{"formula": "tetragonal CaCuPtSi2", "sg": "I-4m2, tetragonal", "case": "biaxial ε∥ = +2.4%, (001) plane", "xc": "r²SCAN", "out-of-plane strain ε⊥ for the (001) orientation [%]": -2.095}
{"formula": "tetragonal LaTaSbO", "sg": "P4/nmm, tetragonal", "xc": "MACE-MPA-0 (machine-learned potential)", "bulk elastic modulus [GPa]": 105}
{"formula": "NaScO2", "sg": "R-3m", "case": "at 12 GPa", "xc": "GGA-PBEsol", "remark": "without LO-TO splitting", "highest phonon wavenumber at q = 0 (without LO–TO splitting) [1/cm]": 759}
{"formula": "tetragonal MoRu3Al2", "sg": "P4/mmm, tetragonal", "xc": "r²SCAN", "cell volume per atom [Å³ per atom]": 13.8}